DFT results

When Ga5AlN2As4 [Cm] is calculated with r2SCAN+D4, the density of states N(E) averaged over approximately E_F ± 0.4 eV is 0.022 states/eV per atom.

When Ag3Pd3Sn2 [Pmm2] is calculated with GAM, the density of states N(E) averaged over approximately E_F ± 0.4 eV is 0.383 states/eV per atom.

When the O_N defect in hexagonal W₂N [P6₃/mmc] (1 out of 8) is calculated with HSE06, the density of states N(E) averaged over approximately E_F ± 0.4 eV is 0.425 states/eV per atom.

When monoclinic Sc₈As₄S₃ [C2/m] is calculated with vdW-DF2, the density of states N(E) averaged over approximately E_F ± 0.4 eV is 0.465 states/eV per atom.

When tetragonal ordered CaIn₀.₅Ga₀.₅N [P4mm] is calculated with GAM, the density of states N(E) averaged over approximately E_F ± 0.4 eV is 0.128 states/eV per atom.

When tetragonal NbCoSi [P4/nmm] is calculated with optB88-vdW, the density of states N(E) averaged over approximately E_F ± 0.4 eV is 0.542 states/eV per atom.

When the Pt_In defect in tetragonal InBi [P4/nmm] (1 out of 16) is calculated with BEEF-vdW, the density of states N(E) averaged over approximately E_F ± 0.4 eV is 0.422 states/eV per atom.

When the neutral V_Mg defect in tetragonal BaCa₆Mg₂ [P4/mmm] (36 atoms/cell) is calculated with HSEsol, the density of states N(E) averaged over approximately E_F ± 0.4 eV is 0.949 states/eV per atom.

When the Nb_Ti defect in tetragonal TiV₂Sn [P4₂/mmc] (x_Nb = 25%) is calculated with LDA (remark: doubtful: the cells may differ in a second way, such as a distortion that only some of them made, so their differences needn't come from the stated change), the density of states N(E) averaged over approximately E_F ± 0.4 eV is 1.393 states/eV per atom.

When orthorhombic Pt₂Cu₅Ge [Pbam] is calculated with HSE06, the density of states N(E) averaged over approximately E_F ± 0.4 eV is 0.261 states/eV per atom.

When Au substituting for Ru in RuFeIrSi [F-43m] (25% Au) is calculated with HSE06, the density of states N(E) averaged over approximately E_F ± 0.4 eV is 0.372 states/eV per atom, the near-E_F spin polarization is -4.17 %, the cell spin magnetic moment is 18.92 Bohr magnetons and the maximum atom-resolved spin moment is 3.569 Bohr magnetons.

We ran MS-B86bl on the Er_Y defect in trigonal Y₂HfP₃ [P3̄m1] (1 out of 8) and found that its density of states N(E) averaged over approximately E_F ± 0.4 eV is 0.361 states/eV per atom, its near-E_F spin polarization is -37.07 %, its cell spin magnetic moment is 2.74 Bohr magnetons and its maximum atom-resolved spin moment is 2.701 Bohr magnetons.